Calculations on the Cd2 S1 Se1(11-20) surface (P3m1) (6.4 Å thick) with GGA-PBE yield a γ_surf of 0.29 J/m².
Calculations on the Ge1 Sb2 Se4(11-20) surface (R-3m) (9.6 Å thick) with r²SCAN (remark: doubtful: it includes the strain energy of another functional's geometry) yield a γ_surf of -0.15 J/m².
With SevenNet-0 (machine-learned potential), we obtain for the Ir1 O4 Ru1(010) surface (Cmmm) (9.5 Å thick) a γ_surf of 1.00 J/m².
Calculations on the Bi1 Sb1 Se3(100) surface (Pnma) (17.4 Å thick) with PBEsol+D3(BJ) (remark: doubtful: it includes the strain energy of another functional's geometry) yield a γ_surf of 0.44 J/m².
Calculations on the Bi4 Ni3(001) surface (C2/m) (10.9 Å thick) with GGA-PBEsol yield a γ_surf of 0.45 J/m².
With GGA-PBEsol, we obtain for the Ge1 Sc2 Se1 Te3(010) surface (Imm2) (5.9 Å thick) (remark: doubtful: it includes the strain energy of another functional's geometry) a γ_surf of 0.29 J/m².
With PET-OMat-S (machine-learned potential), we obtain for the As2 Ga1 In1(11-20) surface (P3m1) (6.3 Å thick) a γ_surf of 0.43 J/m².
With LDA, we obtain for the Ag1 Al2 Co1(110) surface (P4/mmm) (8.1 Å thick) (remark: doubtful: it includes the strain energy of another functional's geometry) a γ_surf of 1.70 J/m².